| Compound | Symmetry | Method | Remark | Result |
|---|---|---|---|---|
| In2GaAs3 | C2/m | PBEsol+D3(BJ) | - | density of states within about 0.4 eV of the Fermi level 0.329 states/eV per atom |
| dolomite-type MgCdC2O6 | R-3 | LAK | doubtful: it includes the strain energy of another functional's geometry | formation energy -1.97 eV/atom |
| Mg2LaZnP3 | P6_3/mmc | v2-sregTM | - | computed band gap 0.64 eV |
| TaFeSb | P6_3mc | SCAN+rVV10 | doubtful | hole mass (harmonic mean over directions) 0.287 m_e |